First-principles data

- LiBi3Si2O9 (P21/c): DD-r2SCANH with spin-orbit coupling calculated band-gap energy 4.88 eV
- HoNi5Ga7 (Imm2): DFT-r2SCAN (remark: 4f levels left out) calculated band-gap energy 0.00 eV
- AgMgVO4 (Pnma): DFT-HSE06 calculated band-gap energy 3.82 eV
- alpha-cesium fluorosulfinate: DFT-HSE06 calculated band-gap energy 6.14 eV
- CaY2O4 (Fd-3m): HSEsol calculated band-gap energy 5.80 eV
- CuBe2GaTe4 (I-4): DFT-HSE06 calculated band-gap energy 1.62 eV
- BiTeSe (P21/c): DFT-r2SCAN calculated band-gap energy 0.09 eV
- Al16Ti7RuO40 (Fmm2): DFT-HSE06 calculated band-gap energy 2.25 eV
- Ge4Te3S (R3m): DFT-HSE06 calculated band-gap energy 0.35 eV
- Ti4TaGe3 (P-31m): DFT-r2SCAN calculated band-gap energy 0.00 eV
- Er2PCl2 (P-3m1): r2SCAN+D4 (remark: 4f levels left out) calculated band-gap energy 0.00 eV
- Ca7SnGe16O40 (C2): DD-r2SCANH with spin-orbit coupling calculated band-gap energy 4.45 eV
- SrCa3Hf4O12 (Pm): an optimally tuned hybrid with spin-orbit coupling calculated band-gap energy 6.85 eV
- TeSeO4 (Ima2), start: r²SCAN: GW (G₀W₀@r2SCAN) calculated band-gap energy 5.01 eV
- NaAgIn2Se4 (I-4): DFT-HSE06 calculated band-gap energy 1.61 eV
- La3CuGeSe7 (P63): DFT-HSE06 calculated band-gap energy 2.22 eV [measured: band gap 2.0 eV (hexagonal, approximate value)]